Calculations on the lanthanum platinum arsenide La$_{3}$Pt$_{4}$As$_{2}$ in C2/m with DFT (r2SCAN) yield an interband ε2 (0.5 eV) of 30, an interband ε2 (0.75 eV) of 28, an interband ε2 (1 eV) of 25, an interband ε2 (1.25 eV) of 22, an interband ε2 (1.5 eV) of 20 and an interband ε2 (2 eV) of 17.